Calculated properties

three-coordinated Si dangling-bond site (all three neighbours Si) near the interface of HfO<sub>2</sub>/SiO<sub>2</sub> on a Si(001) substrate, 0.4 Å into the Si from interface 1, the upper (001) face of Si against SiO2, total charge +1, reaction: Si-H + H on an anion → bare Si + H2 | HISS + transition-state theory with a kT/h prefactor (remark: one path at one site in one model; the products have a lower arrangement; the same calculation in HSE06 missed its lab check) | log10(k<sub>rev</sub>/s⁻¹) with zero-point energy correction at 125 °C 1.8 | log10(k<sub>rev</sub>/s⁻¹) with zero-point energy correction at 400 °C 6.6
AlN(10-10), with one NH2 on each top Al and one H on each top N, after replacing 2.2 NH2 per nm² by F, 0.93 nm² surface cell | r2SCAN+rVV10 | initial mean Bader charge of surface Al later bonded to 1 added F 2.51 e | Q<sub>Bader</sub> (mean, after modification) of surface Al bonded to 1 added F 2.53 e | pre-modification average Al–N back-bond distance (bonds that remain unbroken) at surface Al sites that bind 1 added F 1.898 Å | mean Al–N back-bond length after modification, intact back bonds of surface Al bonded to 1 added F 1.877 Å
gas-phase reaction Ni(acnac)2 → Ni(acnac) + acnac, acnac: 4-methylamino-3-penten-2-onato | a collision-limit estimate on r2SCAN-D4//PBE0-D3(BJ) (remark: not checked against measurements; a ground state's spin is unsure) | log10 of an upper bound on the high-pressure rate constant in s⁻¹ at 200 °C -19.9 | log10 of an upper bound on the high-pressure rate constant in s⁻¹ at 300 °C -12.8 | log10 of an upper bound on the high-pressure rate constant in s⁻¹ at 400 °C -7.8
loss of neutral OCH<sub>2</sub>CF<sub>3</sub> from TaCl<sub>4</sub>(OCH<sub>2</sub>CF<sub>3</sub>)⁻ to form TaCl<sub>4</sub>⁻ in the gas phase | ωB97M-V//ωB97X-D3(BJ) (remark: not checked against measurements; a ground state's spin is unsure) | D(0 K) 4.54 eV
the reactant complex of the gas-phase protolysis SiH3N(CH3)2 + HCl → SiH2ClN(CH3)2 + H2, singlet | r2SCAN-D4//ωB97X-D3(BJ) (remark: not checked against measurements) | ΔH(298 K) relative to separated reactants -41.1 kJ/mol
amorphous SiO<sub>2</sub> with 4.1 OH/nm², band of the wag of CH2 bonded to C and Si (mixed with the rock of CH3 bonded to C; one mode per cell) at the reacting site after the step O-H* + Si(nPr)(OMe)3 → O-Si(nPr)(OMe)2* + MeOH, cell area 1.5 nm² | r2SCAN+rVV10 (remark: one small patch, and a learned potential made the glass; the product may have lower forms) | contribution of the assigned motion to the band 56 %
P42/nmc-phase Hf<sub>0.5</sub>Zr<sub>0.5</sub>O<sub>2</sub> with 3.12% Ge cation substitution and uncompensated vacancies on 3.12% of the O sites, fully relaxed Zr<sub>16</sub>Hf<sub>15</sub>GeO<sub>62</sub> supercell, one special quasi-random structure | DFT-LDA (remark: not checked against measurements) | shortest cell edge in the pseudocubic setting 5.018 Å | middle pseudocubic lattice parameter 5.021 Å | longest pseudocubic axis 5.099 Å
monoclinic ZrO<sub>2</sub>, Al<sub>Zr</sub>-H<sub>i</sub> associate, charge 0, C1 symmetry, atom: the defect's Al, with 6 O and 1 H as neighbours | r²SCAN | highest single-atom vibrational wavenumber with all other atoms frozen 422 1/cm | single-atom vibrational frequency along the axis of intermediate stiffness with all other atoms frozen 355 1/cm | single-atom vibrational frequency in the softest direction with all other atoms frozen 348 1/cm
the gas-phase reaction SiF3(NEt2) → SiHF3 + EtN=CHMe | ωB97M-V//PBE0-D3(BJ) (remark: not checked against measurements) | enthalpy of activation, ΔH‡, at T = 298 K for one step 292.7 kJ/mol | G<sub>TS</sub> − G<sub>reactants</sub> at 298 K and 1 bar, single step 295 kJ/mol | G<sub>TS</sub> − G<sub>reactants</sub> at 500 K and 1 bar, single step 297 kJ/mol | G<sub>TS</sub> − G<sub>reactants</sub> at 700 K and 1 bar, single step 298 kJ/mol
single F-for-O substitution in an amorphous oxide with cation composition In:Ga:Zn = 2:3:1, O site, first coordination shell in the undefected structure: 2 Ga (1.84, 1.85 Å) + 1 In (2.16 Å) | HSE06 (relaxed in HSE06) (remark: a learned potential made the glass; not checked against measurements; one site in one model) | ΔE<sub>rxn</sub> of O vacancy filling (½F<sub>2</sub> reference, charge 0 → +1, E<sub>F</sub> = E<sub>C</sub>, negative when favored) -4.19 eV | ΔE<sub>rxn</sub> of O vacancy filling (½F<sub>2</sub> reference, charge +2 → +1, E<sub>F</sub> = E<sub>C</sub>, negative when favored) -4.69 eV
Lu-doped wurtzite AlN with Lu on 33.3% of cation sites, (0001) thin film under -2% biaxial strain, one quasirandom Al<sub>32</sub>Lu<sub>16</sub>N<sub>48</sub> supercell, monodomain state | r2SCAN+rVV10 (remark: this method missed its lab check) | effective thin-film piezoelectric coefficient d<sub>33</sub>,f (substrate-clamped, along the surface normal) 5.88 pm/V
a single Mo adatom on Cu(100) with Al in a quarter of its top layer | RPBE (remark: the same calculation in r2SCAN+rVV10 missed its lab check on metal adatoms; the added element's arrangement is assumed) | adsorption energy referenced to the isolated gas-phase atom (negative if bound) -2.331 eV